DFT results

PBEsol on HSE06 geometries run on wurtzite GaN, Mn_Ga-Zn_Ga pair, charge 0, spin 3/2, about Cs symmetry, nucleus: Ga with 4 N at 1.94 to 1.98 Å, 3.18 Å from the atom with the most spin, mean of 2 alike finished: quadrupole coupling eQVzz/h of ⁶⁹Ga = 8.12 MHz, net spin on the atom (in its Voronoi cell) = 0.008 electrons
PBEsol on HSE06 geometries run on β-Ga2O3, Re_Ga defect, charge +3, spin 1/2, on the Ga site with 6 O at a mean 2.00 Å, about Cs symmetry, nucleus: Ga with 4 O at 1.80 to 1.99 Å, 3.44 Å from the atom with the most spin finished: quadrupole coupling eQVzz/h of ⁶⁹Ga = 48.2 MHz, net spin on the atom (in its Voronoi cell) = 0.000 electrons
PBEsol on HSE06 geometries run on theta-Al2O3, Ga_Al-Si_Al pair, charge 0, spin 1/2, on the Al site with 4 O at a mean 1.77 Å and the Al site with 4 O at a mean 1.77 Å, about C1 symmetry, nucleus: Ga with 4 O at 1.84 to 1.95 Å, part of the defect, 2.56 Å from the atom with the most spin (remark: this charge is never the stable one) finished: quadrupole coupling eQVzz/h of ⁶⁹Ga = 24.5 MHz, net spin on the atom (in its Voronoi cell) = 0.221 electrons
r2SCAN on HSE06 geometries run on rutile TiO2, Ga_Ti-H_i pair, charge -1, spin 1/2, about C1 symmetry, nucleus: Ga with 6 O at 1.94 to 2.03 Å, part of the defect, 3.5 Å from the atom with the most spin finished: quadrupole coupling eQVzz/h of ⁶⁹Ga = -9.44 MHz, net spin on the atom (in its Voronoi cell) = 0.000 electrons